Simulation summary

LDA predicts that a two-dimensional (2D) nanosheet of TiCl₂ in R3m, #160 (1L) (remark: doubtful) has an electron effective mass m* of 1.96 m_0.
r²SCAN gives Cs2OsO4 in I-42m (remark: doubtful: two programs disagree under PBEsol) an electron effective mass m* of 3.46 m_0.
r²SCAN predicts that WMo₄S₄Se₆ in Cm, #8 (remark: doubtful) has an electron effective mass m* of 0.66 m_0.
r2SCAN-L gives Lu₄C₃ in I4̄3d, #220 an electron effective mass m* of 0.21 m_0.
TASK gives InAlSe₃ in R3m, #160 (remark: doubtful) an electron effective mass m* of 0.20 m_0.
r2SCAN+D4 gives Rb2KOCl in Cmcm an electron effective mass m* of 0.42 m_0.
LDA predicts that InAl₃As₂Sb₂ in R3m, #160 has an electron effective mass m* of 0.05 m_0.
r²SCAN gives Al₅GaSi₆P₆ in Cm, #8 (remark: doubtful) an electron effective mass m* of 0.32 m_0.
rVV10 predicts that In₃Ga₃S₂Te₄ in Cm, #8 has an electron effective mass m* of 0.25 m_0.
r2SCAN+D3(BJ) gives Hf₂ZrTiSe₈ in C2/m, #12 (remark: doubtful) an electron effective mass m* of 0.53 m_0.
rev-vdW-DF2 predicts that a two-dimensional (2D) nanosheet of ZrSnS₄ in C2/c, #15 (1L) has an electron effective mass m* of 0.56 m_0.
N12 gives SbGaS₂Te in Cc, #9 (remark: doubtful) an electron effective mass m* of 0.82 m_0.